GGA-PBEsol run on monoclinic hafnium zirconate (space group P2_1/m, monoclinic) finished: volume = 21 Å³/atom
HSE run on Heusler MnNi2Sb finished: lowest optical phonon at the zone centre (negative if imaginary) = 115.2 cm⁻¹
rVV10 run on monoclinic Cd2MnICl5 (space group Cm, monoclinic) finished: magnetic moment = 0.6 μB/atom
r²SCAN run on monoclinic Sr2ZrSnO6 (space group Pm, monoclinic) finished: density = 4.332 g/cm³, mean distance to the nearest neighbour = 2.064 Å, lattice constant a = 6.094 Å, lattice constant b = 3.923 Å, lattice constant c = 8.222 Å, β of the conventional cell = 110.2 °